Within PBEsol, Ga2 Se2 Te1 (I4_1md, tetragonal) (+1% strain along [001], no Poisson relaxation) is found to have a calculated smallest direct gap of 1.694 eV. Within HISS+SOC, KScO2 (P63/mmc) is found to have a calculated smallest direct gap of 6.940 eV. Within GLLB-SC, Ca1 P2 Zn2 (P-3m1, trigonal) is found to have a calculated smallest direct gap of 1.671 eV. Within vdW-DF-cx, ordered In0.4Ga0.2Al0.4P (I-4m2, tetragonal) (shear strain of +0.75% between the [110] and [001] directions) is found to have a calculated smallest direct gap of 1.461 eV. Within optB88-vdW, Cl1 Cu1 O2 Sr2 (R-3m, rhombohedral) (same cell size and shape as Sr2CuO2Br) is found to have a calculated smallest direct gap of 2.560 eV. In1 S6 Sb2 Sc1 (R3m, rhombohedral) ((0001) in-plane biaxial strain of +3%) was studied in HSE06, where its calculated smallest direct gap equals 1.133 eV. Within HISS+SOC, In2Al2N3As (Cm) (remark: doubtful) is found to have a calculated smallest direct gap of 0.398 eV. Al4 As4 Ga2 N1 P1 (Cm, monoclinic) was studied in LDA, where its calculated smallest direct gap equals 0.327 eV. Within r2SCAN, O6 Si2 Zr1 (C2/m, monoclinic) is found to have a calculated smallest direct gap of 4.350 eV. Within HSE06, LiNbO3-type zinc metatitanate (R3c, rhombohedral) is found to have a calculated smallest direct gap of 4.626 eV. When ZnTiO3 (R-3) is measured, the band gap is 3.06 eV. Within DSH, RbNaZnS2 (C2/c) is found to have a calculated smallest direct gap of 4.543 eV. Within M06, ordered In0.4Ga0.6As0.4Sb0.6 (Imm2, orthorhombic) is found to have a calculated smallest direct gap of 0.543 eV. stannite AZTS ((001) in-plane biaxial strain of +0.5%) was studied in PBEsol (remark: doubtful: the gap is so narrow that the bands may be crossed or inverted), where its calculated smallest direct gap equals 0.110 eV. Bi1 I6 In1 Rb2 (R3, rhombohedral) (under 3 GPa pressure) was studied in DSH, where its calculated smallest direct gap equals 1.769 eV. Ca1 O5 Ti2 (Pmmn, orthorhombic) was studied in GFN1-xTB (tight binding) (remark: doubtful: it relaxed to a cell whose proportions differ from the given one's by over 8%), where its calculated smallest direct gap equals 2.000 eV. Within PBEsol+D3, Cd1 Mg2 P2 (P3m1, trigonal) is found to have a calculated smallest direct gap of 0.859 eV.